Simulation summary

Task: estimate the HSE result for scandium incorporated on the silicon sublattice paired with a carbon antisite on the silicon site in 4H-SiC (4H polytype, charge 0, spin 1/2, on the hexagonal site of Si and the quasi-cubic site of Si, about Cs symmetry, nucleus: C with 4 Si at 1.88 to 1.89 Å, 2.93 Å from the atom with the most spin).
Answer: principal ¹³C hyperfine value (smallest in size) 9.03 MHz, principal ¹³C hyperfine value (middle in size) 9.30 MHz, principal ¹³C hyperfine value (largest in size) 21.3 MHz and core-polarization part of the isotropic ¹³C hyperfine coupling -4.05 MHz

Task: estimate the optB88-vdW//rev-vdW-DF2 result for SiHCl3 adsorbed on Si-terminated Mo3Si(110) precovered with 17.7 Mo per nm² (1.35 nm² cell) (remark: the same calculation in rev-vdW-DF2 missed its lab check on clean surfaces; an adsorbed state may be short-lived; it may split as it lands).
Answer: adsorption energy (negative if bound) -1.28 eV and change in adsorption energy from the clean surface (positive if weaker) -0.72 eV

Task: estimate the r2SCAN on HSE06 geometries result for F on O's site next to Zr on Y's site in cubic Y2O3 [Ia-3] (charge -1, spin 1/2, on the Y site with 6 O at a mean 2.28 Å, about C1 symmetry, nucleus: Y with 6 O at 2.23 to 2.36 Å, 3.76 Å from the atom with the most spin).
Answer: net spin on the atom (in its Voronoi cell) 0.115 electrons

Q: What does r²SCAN give for a suspended 1.5 nm diameter [100]-oriented nanowire of tetragonal Os<sub>2</sub>Al<sub>3</sub> [#139] (wire stoichiometry Al<sub>24</sub>Os<sub>16</sub>, 40 atoms in the 1D unit cell) (remark: this method missed its lab check on elements' work functions; magnetic here, unlike the bulk, perhaps spuriously)?
A: The work function is 4.19 eV.

Q: What does PBEsol (partly with r2SCAN force constants) + T-matrix and Boltzmann transport give for palladium incorporated on the magnesium sublattice in MgO (defect conc. 1E20/cm³, zero charge, 2 unpaired e⁻) (remark: the same calculation in r2SCAN missed its lab check; leaves out scattering by the defect's spin or reorientation)?
A: The lattice thermal conductivity at 300 K (with only the defect's mass change) is 44.3 W/(m K) and the lattice thermal conductivity at 300 K (with only the defect's force-constant change) is 49.0 W/(m K).

Task: estimate the GGA-PBEsol result for Pt migration along the hcp Ru (11-21)[1-100] symmetric tilt GB (remark: the same calculation in r2SCAN missed its lab check).
Answer: migration barrier of the pair of substitutional Pt and a vacancy on Ru sites (along [1-100]) 1.59 eV and migration barrier of the pair of substitutional Pt and a vacancy on Ru sites (along [11-2-6]) 1.59 eV

Q: What does harmonic transition-state theory on r2SCAN+rVV10//rev-vdW-DF2 give for the SiH<sub>2</sub>Cl–H bond-breaking step SiH<sub>3</sub>Cl* → SiH<sub>2</sub>Cl* + H* on Si-terminated NbSi<sub>2</sub>(10-12) with 7.8 CH<sub>3</sub>O nm⁻² preadsorbed (in-plane cell area 1.53 nm²) (remark: the same calculation in rev-vdW-DF2 missed its lab check on clean surfaces' barriers; the surface itself rearranges; an adsorbed state may be short-lived; it may split as it lands; the layer rearranges into a higher form than its reference, and a lower one may exist; the barrier may be far too high, as the top wasn't joined to the reactant; no saddle, as the path falls straight to the products)?
A: The log10 of the forward rate constant in s⁻¹ (200 °C) is 1.3, the log10 of the forward rate constant in s⁻¹ (300 °C) is 2.9 and the log10 of the forward rate constant in s⁻¹ (400 °C) is 3.9.

Task: estimate the optB88-vdW on rev-vdW-DF2 geometries result for an ordered monolayer of the thiol C11H22S (R-SH → RS* + ½ H2, R = undec-10-enyl) on (111) face of bare rhodium (4.02 molecules per square nanometre, with 1 in the computational cell) (remark: not checked against measurements; noisy by about 0.05 eV).
Answer: work function of the uncoated surface 5.46 eV

Q: What does r²SCAN give for vacancy-mediated gallium diffusion in trigonal V<sub>2</sub>N [#162] (on the V sublattice, in a pair with one V vacancy)?
A: The Bader charge of Ga (at the transition state) is 0.25 e, the magnetic moment of Ga (at the transition state) is 0 μB, the relaxation volume (at the transition state) is 2.3 Å³, the shortest Ga-N distance (at the transition state) is 2.10 Å and the shortest Ga-V distance (at the transition state) is 2.58 Å.

Q: What does HSE give for As_Se in free-standing monolayer GaSe (remark: such sites, shapes and spins missed their lab check)?
A: The net spin moment (charge +1) is 0.0 μB, the distance from the As atom to its nearest neighbour, Ga (charge +1) is 2.40 Å, the Bader charge of the As atom (charge +1) is -0.52 e, the net spin moment (charge 0) is 1 μB, the distance from the As atom to its nearest neighbour, Ga (charge 0) is 2.42 Å and the Bader charge of the As atom (charge 0) is -0.59 e.

Q: What does ωB97M-V/SMD//B3LYP-D4 with no outer waters give for the aqueous conversion of [VO(C3H2O4)(H2O)3] (distorted octahedral, doublet, ligand bound by 2 carboxyl O) to [VO(C3H2O4)(H2O)2] (square pyramidal, doublet, ligand bound by 2 carboxyl O) (balanced by liquid water; ligand, in any protonation state: malonate) (remark: not checked against measurements)?
A: The standard Gibbs energy change at 25 °C is 2.8 kJ/mol.

Q: What does LAK on r2SCAN geometries give for BAs (F-43m) with Be on 6.25% of the B sites (2.3×10²¹ cm⁻³) (periodic array of neutral dopants, at the undoped r2SCAN lattice, no spin-orbit coupling) (remark: not checked against measurements)?
A: The shift of the valence band edge on doping (aligned at the host's cores) is 0.238 eV, the spectral weight kept by the valence band edge is 95 %, the share of the valence band edge on Be is 4.2 %, the shift of the conduction band edge on doping (aligned at the host's cores) is 0.159 eV, the spectral weight kept by the conduction band edge is 98 % and the share of the conduction band edge on Be is 1.7 %.